r²SCAN+rVV10 with HSE06 band edges predicts that a bcc W(110)/CoAsS(010) Schottky contact (remark: this method failed a lab check: a barrier's change between two metals on one substrate) has a Schottky barrier Φ_n of 0.580 eV and a Schottky barrier Φ_p of 1.20 eV.
r²SCAN gives FeGa3 [P42/mnm] a shear modulus of elasticity of 75 GPa and an E of 186 GPa.
r²SCAN+rVV10 gives Ca2ZnN2(001) with a GaAs(100) overlayer a work of interfacial separation of 1.14 J m⁻², a d_min (film–substrate) of 1.92 Å and an interface dipole potential step ΔV of 2.91 eV.
r²SCAN+rVV10 with HSE06 band edges predicts that the InGaAs2(100) [zincblende (110)]/ScNbO4(110) heterojunction has a VBO (InGaAs2 relative to ScNbO4) of 3.68 eV and a CBO (InGaAs2 relative to ScNbO4) of -0.893 eV.
r²SCAN+rVV10 predicts that Y2O3(110) with a Co2Si(101) overlayer (remark: this method failed a lab check: work of separation) has a work of interfacial separation of 1.71 J m⁻².
r²SCAN+rVV10 gives Pbcn W2C(101) on P-1 Fe3Al2Si3(001) (remark: this method failed a lab check: work of separation) a work of interfacial separation of 4.71 J m⁻².
r²SCAN+rVV10 gives tetragonal HfO2(100) with a tetragonal YSi2(001) overlayer, lattice match 2 a d_min (film–substrate) of 1.67 Å and an interface dipole potential step ΔV of 1.82 eV.
r²SCAN with HSE06 band edges predicts that a HfB2/GaSb(100) Schottky junction (remark: this method failed a lab check: a barrier's change between two contacts on one III–V crystal; this method failed a lab check: a barrier's change between two nitrides or other such compounds on Si or Ge) has a Schottky barrier Φ_n of 0.499 eV and a Schottky barrier Φ_p of 0.0382 eV.
r²SCAN+rVV10 with HSE06 band edges gives the Ag2O3(010)/CuGaS2(110) heterojunction a VBO (Ag2O3 relative to CuGaS2) of -0.820 eV and a CBO (Ag2O3 relative to CuGaS2) of -1.30 eV.
r²SCAN+rVV10 gives FeB(001) with a Pt(100) overlayer, lattice match 2 a work of interfacial separation of 5.29 J m⁻², a d_min (film–substrate) of 2.04 Å and a contact potential difference (CPD) of 1.08 eV.
RPBE against the same mixture relaxed again predicts that C14 Ti2Ni3Si (compare: mixture) has a ΔE_RPBE vs. competing-phase mixture of 33 meV per atom.
r²SCAN+rVV10 gives P-6m2 WC(10-10) on P4/mbm Ta3B2(100) a work of interfacial separation of 5.28 J m⁻², a d_min (film–substrate) of 1.52 Å and a contact potential difference (CPD) of 0.910 eV.